{"compound": "Al at the fcc Ir Σ5 (210)[001] symmetric tilt GB", "system": "substituting for Ir 3.7 Å from the boundary plane, one solute atom per 0.83 nm²", "method": "r2SCAN", "remark": "this method missed its lab check", "solute segregation energy, referenced to a substitutional site in bulk Ir (negative values favour segregation) [eV]": -0.03}